DFT results

[DFT-PBEsol] CoWAs2 in P63/mmc, #194 (remark: without LO-TO splitting): maximum zone-center phonon frequency (no LO-TO splitting) = 275 cm^-1